Simulation summary

* rhombohedral SrMnTc2O6 (space group R3): r2SCAN+U net moment 0.5 μB per atom
* quadruple perovskite Cu3CdFe4O12: r2SCAN net moment 0.7 μB per atom
* alpha-NiMoO4 (space group C2/m): r2SCAN+U (remark: the magnetic order is undecided) net moment 0.0 μB per atom
* cubic Cs2AgFeCl6: r2SCAN net moment 0.0 μB per atom
* tetragonal UPt2Si2 (space group P4/nmm): PBEsol net moment 0.0 μB per atom
* orthorhombic K3SeS2 (space group Immm): r2SCAN+rVV10 net moment 0.0 μB per atom
* hexagonal Y3Sc3FePd2 (space group P-62m): PBE net moment 0.0 μB per atom
* monoclinic Tl3O(NO2) (space group Pm): r2SCAN net moment 0.0 μB per atom
* hexagonal CeNi2Al3 (space group P6/mmm): PBE net moment 0.0 μB per atom
* orthorhombic LaNbF7 (space group Pmmn): r2SCAN+rVV10 net moment 0.0 μB per atom
* tetragonal BaAl3Ge (space group I4mm): r2SCAN+rVV10 net moment 0.0 μB per atom
* monoclinic AlWO4 (space group C2/m): r2SCAN+U net moment 0.0 μB per atom